## short-circuited TiN(111)/Hf₀.₅Zr₀.₅O₂(001)/TiN(111) capacitor with a polar Pca2_1 film and Ti-terminated electrodes, 8 cation planes thick, ordered alloy, rock-salt TiN strained to fit the film, abrupt single-domain model, polarization counted from cubic fluorite, with Al in place of the metal of the electrode's first plane at its top interface
PBEsol on r²SCAN+rVV10 geometries results
remark: not checked against measurements
energy difference between the two polarisation directions (upward minus downward): 0.20 J m⁻²

## shorted capacitor of wurtzite Al0.67Sc0.33N (0001) on Mo(110) and under Ru(0001), 8 cation planes thick, ordered alloy with zigzag chains of the rarer cation, bcc Mo and hcp Ru strained to fit the film, abrupt single-domain model
PBEsol on r²SCAN+rVV10 geometries results
remark: not checked against measurements; an energy is sensitive to the k-mesh
energy difference between the two polarisation directions (upward minus downward): -0.60 J m⁻²

## short-circuited TiN(111)/ZrO₂(001)/TiN(111) capacitor with a polar Pca2_1 film and Ti-terminated electrodes, 8 cation planes thick, rock-salt TiN strained to fit the film, abrupt single-domain model, polarization counted from cubic fluorite, with 1 O removed for each outermost cation at its top interface
RPBE on r²SCAN+rVV10 geometries results
remark: not checked against measurements
energy difference between the two polarisation directions (upward minus downward): -0.14 J m⁻²

## capacitor at V = 0 (film: wurtzite Al₀.₆₇Sc₀.₃₃N (0001), both electrodes: TiN (111) with Ti termination), 8 cation planes thick, ordered alloy with zigzag chains of the rarer cation, rock-salt TiN strained to fit the film, abrupt single-domain model, with 1/3 N removed and 1/3 O added for each outermost cation at its top interface
PBEsol with a finer k-mesh on r²SCAN+rVV10 geometries results
remark: not checked against measurements; the electrode is strained by up to 5.6%
energy difference between the two polarisation directions (upward minus downward): -0.65 J m⁻²

## short-circuited IrO₂(100)/Hf₀.₅Zr₀.₅O₂(001)/IrO₂(100) capacitor with a polar Pca2_1 film and O-terminated electrodes, 8 cation planes thick, ordered alloy, rutile IrO2 strained to fit the film, abrupt single-domain model, polarization counted from cubic fluorite, with 1/2 O added and 1/2 H added for each outermost cation at its top interface
LDA on r²SCAN+rVV10 geometries results
remark: not checked against measurements
energy difference between the two polarisation directions (upward minus downward): -0.92 J m⁻²